Relaxed structures from a DFT study of interstitial Na at the threading screw (c-type) dislocation in ZnO (P63mc)

They can include metastable forms and reference structures, such as a clean host or a free molecule. Learned potentials proposed many of the starting structures, and made any amorphous part.

The defect in the dipole's cell (NaO336Zn336, net moment 1 μB), relaxed in r2SCAN:
673
Lattice="17.7143 -19.567 2.6031 20.9673 19.567 -2.603 0 0 10.4225" pbc="T T T"
O 27.65 12.104 -1.48
O 16.452 14.902 -1.479
O 18.041 12.115 -1.43
O 21.23 12.126 -1.283
O 24.447 12.121 -1.298
O 19.618 14.963 -1.214
Zn 14.755 10.247 -1.077
O 22.843 14.944 -1.132
Zn 16.387 7.486 -0.851
Zn 27.699 10.226 -0.89
Zn 16.374 13.025 -0.914
O 21.218 17.762 -0.904
Zn 17.996 10.254 -0.807
Zn 19.598 7.448 -0.653
Zn 26.08 7.429 -0.731
Zn 24.461 10.241 -0.703
Zn 21.219 10.251 -0.676
Zn 26.089 13.032 -0.704
Zn 19.6 13.063 -0.684
Zn 17.974 4.658 -0.557
Zn 22.838 7.45 -0.606
Zn 22.842 13.041 -0.613
Zn 17.959 15.866 -0.638
Zn 21.218 15.836 -0.458
Zn 21.209 4.665 -0.433
Zn 24.457 4.658 -0.441
Zn 19.589 1.885 -0.196
Zn 22.801 1.88 -0.156
Zn 26.008 1.862 -0.198
Zn 29.088 1.898 -0.056
O 5.138 4.649 -0.13
Zn 17.926 -0.893 0.127
Zn 21.187 -0.903 0.14
Zn 1.909 0.885 0.052
Zn 5.132 0.881 0.073
Zn 34.045 0.863 0.076
Zn 37.37 0.861 0.076
O 8.307 4.773 0.076
Zn 14.586 -0.888 0.201
Zn 24.434 -0.903 0.216
Zn 8.32 0.839 0.182
O 9.768 2.128 0.168
O 34.07 4.712 0.17
Zn 27.703 -0.879 0.384
O 9.991 7.457 0.417
Zn 16.338 -3.665 0.536
O 30.451 0.564 0.463
Zn 6.734 3.659 0.484
O 11.452 -4.655 0.623
Zn 26.038 -3.682 0.609
O 11.645 4.648 0.605
O 11.594 10.258 0.565
O 30.956 -4.672 0.668
Zn 11.534 1.532 0.755
Zn 32.527 3.589 0.844
O 30.779 4.599 0.756
O 13.212 7.465 0.786
Zn 13.124 -3.594 0.867
Zn 9.828 3.922 0.922
Zn 8.281 6.575 0.852
O 14.808 10.269 0.903
Zn 27.615 -6.563 0.958
Zn 29.192 -3.851 1.026
O 32.664 -1.912 0.983
Zn 30.828 -1.274 0.962
O 29.243 7.44 0.962
O 8.278 -4.628 1.09
O 13.436 1.996 1.087
O 14.824 4.695 1.149
O 16.419 7.467 1.127
O 27.634 10.234 1.089
O 16.413 13.09 1.064
Zn 11.561 -6.507 1.25
O 9.952 -1.729 1.199
Zn 11.538 6.526 1.218
O 25.993 7.47 1.243
O 18.018 10.274 1.17
Zn 30.864 -6.53 1.315
O 27.555 4.712 1.266
O 19.602 7.437 1.325
O 21.214 10.266 1.302
O 24.416 10.278 1.274
O 19.619 13.097 1.295
O 26.041 13.081 1.277
O 18.018 15.922 1.343
Zn 9.943 -9.332 1.395
O 5.102 -4.629 1.394
O 17.977 4.61 1.423
Zn 30.929 6.475 1.358
O 22.811 7.444 1.373
Zn 13.138 9.339 1.379
O 22.824 13.083 1.365
Zn 9.969 -3.705 1.509
O 21.191 4.622 1.546
O 24.414 4.625 1.536
Zn 14.746 12.14 1.515
O 21.23 15.889 1.519
Zn 8.345 -6.523 1.621
Zn 32.475 -3.766 1.575
O 6.714 -1.823 1.568
O 35.678 -1.756 1.566
Zn 29.308 9.308 1.569
O 3.498 -1.819 1.708
O 16.326 1.768 1.687
Zn 13.138 3.825 1.664
Zn 14.748 6.587 1.661
Zn 16.364 9.35 1.697
Zn 16.347 14.946 1.735
O 19.543 1.81 1.784
O 22.736 1.818 1.824
O 25.851 1.816 1.781
Zn 27.659 6.59 1.788
Zn 26.048 9.336 1.836
Zn 17.975 12.138 1.803
Zn 27.666 12.075 1.761
O 28.731 2.044 1.86
Zn 29.247 3.916 1.854
Zn 17.962 6.52 1.918
Zn 19.588 9.324 1.892
Zn 22.824 9.329 1.945
Zn 21.204 12.127 1.948
Zn 24.445 12.129 1.936
Zn 6.756 -3.752 1.998
O 1.897 0.972 2.031
O 37.316 0.986 2.049
Zn 16.32 3.721 2.014
Zn 21.199 6.529 2.042
Zn 24.439 6.532 2.013
Zn 19.582 14.93 2.015
Zn 3.504 -3.743 2.148
O 17.909 -0.996 2.111
O 21.179 -0.985 2.124
Zn 33.983 -0.905 2.143
O 5.152 0.974 2.059
O 33.94 1.109 2.106
Zn 22.833 14.909 2.099
O 14.552 -1.051 2.233
O 24.438 -0.995 2.204
O 8.365 1 2.181
Zn 19.563 3.736 2.214
Zn 26.079 3.739 2.16
Zn 8.262 -0.937 2.269
Zn 11.064 -0.662 2.255
Zn 30.304 0.833 2.315
Zn 14.604 0.959 2.307
Zn 22.809 3.74 2.257
Zn 21.219 17.685 2.329
O 19.602 -14.916 2.401
O 19.567 -3.757 2.391
O 22.817 -3.764 2.427
Zn 1.875 -0.96 2.44
Zn 5.121 -0.967 2.418
O 27.704 -1.004 2.392
Zn 37.29 -0.962 2.401
O 16.341 -14.91 2.47
O 16.314 -3.758 2.514
Zn 17.922 0.942 2.487
Zn 21.135 0.942 2.548
O 6.76 3.748 2.475
O 17.971 -12.133 2.608
O 21.216 -12.124 2.586
O 19.59 -9.33 2.636
O 17.965 -6.53 2.618
O 21.2 -6.535 2.571
O 26.064 -3.768 2.595
Zn 24.303 0.937 2.592
Zn 27.347 0.909 2.618
O 24.429 -12.082 2.714
O 16.361 -9.334 2.75
O 22.819 -9.313 2.675
O 24.448 -6.54 2.68
O 11.544 1.101 2.691
O 14.74 -12.097 2.795
O 14.721 -6.579 2.82
Zn 19.544 -1.837 2.832
Zn 3.518 1.822 2.77
Zn 35.689 1.826 2.78
O 32.478 3.836 2.849
O 8.35 6.56 2.828
O 26.071 -9.335 2.866
O 27.679 -6.558 2.935
O 13.075 -3.806 2.854
Zn 16.278 -1.812 2.87
Zn 22.79 -1.847 2.874
Zn 6.73 1.818 2.897
O 9.954 3.842 2.873
Zn 17.983 -15.886 2.959
Zn 21.217 -15.893 2.962
O 13.098 -9.327 3.016
O 29.281 -3.788 2.999
Zn 26.032 -1.85 3.014
O 30.921 -1.057 2.988
O 9.984 9.311 3.018
Zn 14.749 -15.904 3.087
O 11.464 -12.12 3.126
Zn 17.963 -4.626 3.139
Zn 21.182 -4.635 3.092
Zn 5.109 4.625 3.091
Zn 19.602 -13.091 3.159
Zn 22.815 -13.09 3.216
Zn 19.59 -7.452 3.236
O 11.488 -6.518 3.229
Zn 24.407 -4.64 3.195
Zn 9.824 1.912 3.205
O 11.6 6.491 3.2
Zn 16.376 -13.094 3.257
Zn 17.996 -10.283 3.291
Zn 21.203 -10.27 3.26
Zn 22.8 -7.438 3.272
O 30.922 -6.497 3.296
Zn 14.77 -4.682 3.327
Zn 34.179 4.696 3.32
O 30.86 6.5 3.342
Zn 24.401 -10.237 3.386
O 9.879 -9.319 3.373
Zn 16.393 -7.46 3.355
Zn 13.192 -1.944 3.419
Zn 29.228 -1.866 3.416
Zn 32.634 1.968 3.362
Zn 8.258 4.675 3.384
O 13.203 9.287 3.359
Zn 13.165 -13.038 3.519
Zn 14.778 -10.247 3.48
Zn 26.011 -7.459 3.455
Zn 27.591 -4.668 3.467
O 9.768 -3.85 3.478
O 29.249 9.293 3.549
O 14.821 12.096 3.494
Zn 27.641 -10.241 3.643
Zn 13.164 -7.46 3.65
O 8.25 -6.557 3.6
O 32.538 -3.64 3.553
O 13.135 3.574 3.633
O 14.784 6.452 3.635
Zn 9.924 7.442 3.636
O 16.409 9.279 3.674
O 27.633 12.093 3.739
O 16.474 14.89 3.712
Zn 11.551 -10.27 3.8
Zn 29.249 -7.431 3.756
Zn 11.545 -4.633 3.822
O 29.121 3.954 3.822
O 27.589 6.581 3.769
O 26.014 9.332 3.813
Zn 11.536 10.25 3.799
O 18.036 12.095 3.78
Zn 30.852 -4.618 3.887
O 30.753 1.607 3.94
Zn 11.475 4.639 3.859
Zn 30.954 4.615 3.931
O 17.996 6.459 3.896
O 19.62 9.283 3.87
O 22.823 9.304 3.924
O 21.23 12.121 3.928
O 24.439 12.14 3.914
Zn 9.949 -7.464 4.021
O 6.685 -3.656 3.987
O 11.347 -1.384 3.973
O 16.365 3.641 3.992
O 21.209 6.478 4.02
O 24.413 6.487 3.995
Zn 13.12 7.439 4.036
O 19.632 14.941 3.997
O 3.475 -3.682 4.127
O 34.12 -0.778 4.144
Zn 14.748 10.238 4.136
O 22.852 14.945 4.079
Zn 32.354 -1.749 4.188
O 8.192 -0.798 4.25
O 19.583 3.674 4.193
O 22.802 3.674 4.239
O 26.024 3.675 4.162
Zn 29.322 7.423 4.176
Zn 9.561 -2.155 4.346
O 14.595 0.837 4.304
Zn 14.678 4.606 4.34
Zn 27.691 10.217 4.329
Zn 16.374 13.019 4.291
O 21.25 17.744 4.31
Zn 8.274 -4.773 4.374
O 1.875 -0.894 4.418
O 5.076 -0.883 4.396
O 37.331 -0.889 4.377
Zn 12.743 1.722 4.366
Zn 16.343 7.43 4.356
Zn 17.977 10.231 4.401
O 17.922 0.888 4.463
O 21.171 0.893 4.525
Zn 26.022 7.5 4.502
Zn 21.203 10.247 4.535
Zn 24.434 10.269 4.516
Zn 19.594 13.044 4.528
Zn 26.085 13.044 4.51
Zn 5.107 -4.661 4.621
O 24.395 0.886 4.57
O 27.573 0.864 4.591
Zn 28.982 2.185 4.594
Zn 27.576 4.816 4.599
Zn 19.574 7.437 4.556
Zn 22.811 7.457 4.606
Zn 22.832 13.046 4.603
Zn 17.975 15.832 4.585
O 3.569 1.877 4.749
Zn 17.926 4.638 4.657
Zn 24.42 4.666 4.745
O 19.584 -1.875 4.813
Zn 35.648 -1.861 4.772
Zn 16.222 1.854 4.816
O 35.81 1.927 4.764
Zn 21.183 4.658 4.776
Zn 21.224 15.824 4.757
O 17.976 -15.806 4.939
O 21.226 -15.821 4.942
Zn 3.484 -1.888 4.947
Zn 6.687 -1.879 4.891
O 16.341 -1.877 4.858
O 22.84 -1.88 4.855
O 6.853 1.86 4.88
O 26.126 -1.877 5.001
Zn 19.531 1.879 5.011
O 14.734 -15.789 5.067
O 19.606 -13.038 5.137
O 21.209 -4.652 5.071
O 17.96 -4.647 5.117
O 10.186 1.878 5.137
Zn 22.774 1.887 5.074
Zn 25.978 1.918 5.086
O 5.173 4.642 5.074
O 16.359 -13.03 5.236
O 22.84 -13.036 5.197
O 21.219 -10.24 5.239
O 19.594 -7.445 5.215
O 24.467 -4.653 5.177
Zn 37.41 0.89 5.23
O 17.99 -10.256 5.268
O 16.383 -7.479 5.33
O 22.835 -7.437 5.25
O 14.786 -4.776 5.306
Zn 17.966 -0.89 5.335
Zn 34.282 0.841 5.299
Zn 1.941 0.894 5.255
Zn 5.185 0.885 5.287
O 34.167 4.801 5.307
Zn 17.991 -17.734 5.357
O 24.447 -10.233 5.363
O 26.069 -7.466 5.432
O 27.688 -4.691 5.444
O 13.321 -2.133 5.394
O 29.403 -1.922 5.427
Zn 21.205 -0.902 5.354
Zn 24.455 -0.906 5.42
Zn 14.769 -0.845 5.415
Zn 8.525 0.88 5.383
O 32.809 2.123 5.386
O 8.425 4.646 5.353
O 13.126 -12.962 5.49
O 14.74 -10.215 5.456
Zn 19.606 -14.944 5.636
O 13.1 -7.458 5.632
Zn 19.591 -3.677 5.627
Zn 27.719 -0.868 5.601
O 10.008 7.444 5.615
Zn 16.384 -14.944 5.721
O 29.321 -7.464 5.737
Zn 16.358 -3.663 5.727
Zn 22.819 -3.686 5.662
Zn 6.759 3.656 5.716
Zn 18.006 -12.138 5.842
Zn 21.211 -12.123 5.819
O 11.495 -10.253 5.781
Zn 17.996 -6.479 5.846
Zn 21.206 -6.483 5.807
O 11.444 -4.652 5.819
Zn 26.044 -3.672 5.842
Zn 31.153 1.181 5.795
O 11.641 4.644 5.831
O 11.595 10.243 5.777
Zn 19.605 -9.304 5.869
Zn 22.809 -9.292 5.914
Zn 24.429 -6.486 5.914
O 30.965 -4.669 5.87
O 30.788 4.648 5.94
Zn 14.806 -12.098 6.017
Zn 24.4 -12.105 5.963
Zn 16.413 -9.328 5.986
O 9.877 -7.469 6.003
Zn 11.551 -1.552 5.969
Zn 8.339 6.488 6.046
O 13.203 7.443 6.011
Zn 26.031 -9.32 6.1
Zn 14.811 -6.581 6.073
Zn 13.261 -3.928 6.147
Zn 9.971 3.58 6.065
Zn 32.6 3.953 6.068
O 14.809 10.253 6.113
Zn 13.167 -9.328 6.247
Zn 27.637 -6.528 6.164
Zn 29.238 -3.756 6.191
O 32.678 -1.897 6.2
O 29.236 7.448 6.163
O 8.26 -4.704 6.348
O 9.648 -2.004 6.29
O 14.808 4.611 6.313
O 16.408 7.438 6.332
O 27.646 10.267 6.309
O 16.431 13.051 6.269
Zn 11.564 -12.128 6.368
Zn 11.552 -6.53 6.433
O 13.129 1.712 6.432
O 18.022 10.249 6.378
Zn 30.861 -6.52 6.534
Zn 30.877 -1.203 6.508
Zn 11.526 6.497 6.456
O 19.613 7.43 6.535
O 26.038 7.438 6.48
O 21.225 10.261 6.514
O 24.435 10.267 6.494
O 19.628 13.087 6.507
O 26.057 13.093 6.489
Zn 9.953 -9.339 6.606
O 5.104 -4.617 6.6
O 17.987 4.613 6.64
O 27.671 4.607 6.575
Zn 30.91 6.501 6.586
O 22.828 7.436 6.586
Zn 13.14 9.321 6.59
O 22.84 13.079 6.581
O 18.026 15.914 6.569
Zn 32.498 -3.778 6.747
O 29.424 1.767 6.657
Zn 13.116 3.69 6.73
O 24.451 4.604 6.73
Zn 14.752 12.124 6.721
O 21.244 15.884 6.734
O 35.73 -1.806 6.761
O 16.372 1.811 6.812
O 21.218 4.614 6.757
Zn 14.739 6.511 6.832
Zn 29.308 9.316 6.776
Zn 8.336 -6.592 6.871
Zn 9.943 -3.835 6.87
O 3.517 -1.816 6.928
O 6.748 -1.777 6.864
Zn 16.362 9.322 6.898
O 19.589 1.812 6.991
Zn 29.368 3.7 7.021
Zn 27.706 6.539 7.023
Zn 17.992 12.11 7.015
Zn 16.383 14.889 6.967
O 22.842 1.81 7.05
O 26.126 1.784 7.054
Zn 17.966 6.524 7.127
Zn 19.599 9.316 7.104
Zn 26.075 9.328 7.051
Zn 24.468 12.127 7.146
Zn 6.758 -3.728 7.199
O 1.962 0.968 7.236
O 37.46 0.961 7.215
Zn 16.327 3.742 7.236
Zn 24.453 6.518 7.222
Zn 22.836 9.323 7.158
Zn 21.218 12.122 7.161
Zn 19.597 14.921 7.228
O 18.048 -17.671 7.333
O 17.95 -0.983 7.322
O 21.214 -0.978 7.335
O 5.203 0.985 7.269
O 34.349 0.979 7.285
Zn 21.211 6.524 7.253
Zn 22.853 14.91 7.311
Zn 3.51 -3.741 7.367
O 14.726 -1.016 7.417
O 24.48 -0.991 7.4
Zn 34.052 -0.977 7.373
O 8.553 1.044 7.415
Zn 19.581 3.738 7.42
Zn 26.088 3.733 7.402
Zn 8.464 -0.963 7.491
Zn 12.03 0.627 7.478
Zn 14.823 0.922 7.505
Zn 22.836 3.738 7.478
Zn 21.234 17.685 7.535
O 19.627 -14.912 7.616
O 22.834 -3.752 7.64
O 19.588 -3.746 7.606
Zn 5.138 -0.952 7.645
O 27.768 -1.003 7.587
Zn 37.321 -0.976 7.595
O 16.37 -14.9 7.704
O 16.334 -3.755 7.717
Zn 1.893 -0.961 7.655
Zn 17.959 0.959 7.681
Zn 21.204 0.953 7.747
Zn 27.829 0.982 7.73
O 6.778 3.75 7.695
O 17.992 -12.124 7.82
O 21.238 -12.127 7.798
O 19.603 -9.328 7.848
O 17.978 -6.529 7.826
O 21.213 -6.533 7.784
O 26.08 -3.744 7.82
Zn 24.473 0.947 7.775
O 24.473 -12.129 7.937
O 22.839 -9.326 7.89
O 24.455 -6.535 7.892
O 11.54 -1.133 7.915
O 14.771 -12.057 7.995
O 16.377 -9.32 7.962
O 14.741 -6.568 8.05
Zn 19.583 -1.824 8.05
Zn 3.572 1.831 7.979
Zn 6.825 1.804 8.045
O 32.503 3.987 8.033
O 8.366 6.568 8.02
O 26.077 -9.346 8.076
O 27.679 -6.572 8.138
O 13.136 -3.855 8.099
Zn 16.363 -1.825 8.144
Zn 22.832 -1.829 8.088
Zn 35.971 1.806 8.094
O 10.018 3.793 8.053
Zn 18.008 -15.884 8.175
Zn 21.242 -15.891 8.172
O 13.101 -9.316 8.228
O 29.295 -3.827 8.161
Zn 26.082 -1.804 8.231
Zn 33.304 2.256 8.199
O 9.98 9.312 8.231
Zn 14.77 -15.891 8.304
Zn 17.987 -4.626 8.339
Zn 21.203 -4.631 8.303
Zn 5.128 4.62 8.313
Zn 19.618 -13.088 8.371
Zn 22.833 -13.099 8.432
O 11.469 -12.111 8.355
Zn 19.602 -7.45 8.447
O 11.485 -6.501 8.416
Zn 24.425 -4.63 8.407
Zn 13.267 -1.926 8.444
O 30.977 -1.191 8.413
O 11.599 6.507 8.436
Zn 16.391 -13.075 8.46
Zn 18.008 -10.276 8.507
Zn 21.215 -10.273 8.472
Zn 22.813 -7.445 8.482
O 30.92 -6.52 8.513
Zn 8.322 4.67 8.52
Zn 24.42 -10.272 8.593
O 9.879 -9.298 8.587
Zn 16.414 -7.455 8.581
Zn 14.834 -4.684 8.614
Zn 9.908 1.933 8.618
Zn 34.218 4.793 8.637
O 30.831 6.44 8.575
O 13.206 9.307 8.57
Zn 13.205 -12.973 8.724
Zn 14.79 -10.218 8.694
Zn 26.013 -7.469 8.663
Zn 27.606 -4.679 8.666
O 32.575 -3.76 8.729
Zn 29.196 -1.919 8.655
O 13.321 3.836 8.698
O 14.827 12.103 8.702
O 8.299 -6.468 8.845
O 9.945 -3.594 8.838
Na 31.029 0.944 8.843
O 14.838 6.545 8.813
O 29.249 9.274 8.756
Zn 27.643 -10.262 8.853
Zn 13.163 -7.446 8.852
Zn 9.921 7.445 8.858
O 16.428 9.318 8.877
Zn 11.551 -10.252 9.015
Zn 29.244 -7.446 8.968
Zn 11.544 4.624 9.031
O 27.65 6.445 8.995
O 26.042 9.286 9.025
Zn 11.533 10.248 9.008
Zn 11.611 -4.648 9.074
Zn 30.844 -4.636 9.099
O 29.251 3.466 9.059
O 18.015 6.476 9.108
O 19.63 9.293 9.082
O 22.833 9.299 9.135
O 6.718 -3.652 9.177
O 11.746 1.363 9.189
O 16.403 3.647 9.225
Zn 30.931 4.557 9.188
O 21.226 6.483 9.23
O 24.432 6.47 9.198
Zn 13.138 7.454 9.226
Zn 9.965 -7.446 9.253
O 3.5 -3.684 9.344
Zn 32.504 -1.921 9.411
O 34.135 -0.813 9.364
O 26.032 3.649 9.373
O 19.613 3.677 9.399
Zn 29.319 7.417 9.408
Zn 8.398 -4.619 9.541
O 8.476 -0.843 9.49
O 14.901 0.786 9.484
O 22.826 3.681 9.455
Zn 6.738 -7.442 9.569
Zn 10.313 -1.735 9.556
O 1.901 -0.903 9.634
O 5.156 -0.896 9.622
O 37.345 -0.889 9.577
Zn 13.528 2.143 9.568
Zn 14.809 4.765 9.598
O 27.597 0.823 9.721
O 18.009 0.875 9.658
O 21.198 0.885 9.723
O 24.391 0.862 9.746
Zn 27.725 4.61 9.72
Zn 5.15 -4.646 9.834
Zn 6.848 -1.862 9.994
O 19.556 -1.875 10.03
Zn 35.672 -1.855 9.999
O 3.525 1.875 9.958
O 6.757 1.874 10.032
O 32.68 2.103 9.993
Zn 3.534 -1.883 10.149
O 16.261 -1.866 10.127
O 22.822 -1.884 10.069
Zn 16.395 1.873 10.138
O 35.736 1.866 10.054
O 17.985 -15.808 10.159
O 21.24 -15.812 10.152
O 26.091 -1.879 10.217
O 14.705 -15.819 10.311
O 19.601 -13.029 10.349
O 21.192 -4.653 10.282
O 17.931 -4.641 10.32
O 16.353 -13.021 10.442
O 22.839 -13.041 10.41
O 19.576 -7.44 10.426
O 24.45 -4.66 10.387
O 12.934 -1.888 10.374
O 17.972 -10.239 10.484
O 21.21 -10.239 10.45
O 22.823 -7.44 10.46
Zn 18.085 -17.733 10.583
O 24.439 -10.241 10.568
O 26.049 -7.485 10.64
O 16.341 -7.43 10.554
O 14.675 -4.656 10.582
O 27.651 -4.745 10.644
O 29.233 -2.094 10.616
O 13.141 -12.922 10.701
O 14.736 -10.194 10.67
Zn 19.619 -14.935 10.845
O 13.08 -7.451 10.831
Zn 19.573 -3.68 10.835
Zn 16.388 -14.931 10.914
Zn 22.807 -3.69 10.869
Zn 21.214 -12.123 11.03
O 11.482 -10.259 10.993
O 29.314 -7.467 10.95
Zn 21.196 -6.485 11.016
Zn 18.001 -12.126 11.053
Zn 19.598 -9.3 11.081
Zn 22.806 -9.296 11.12
Zn 17.982 -6.469 11.064
Zn 24.419 -6.491 11.122
Zn 14.824 -12.064 11.244
Zn 24.411 -12.117 11.16
Zn 16.4 -9.287 11.199
O 9.884 -7.459 11.228
Zn 26.02 -9.334 11.31
Zn 14.751 -6.499 11.269
Zn 13.152 -9.316 11.459
Zn 11.536 -12.138 11.569
O 18 -17.689 12.56
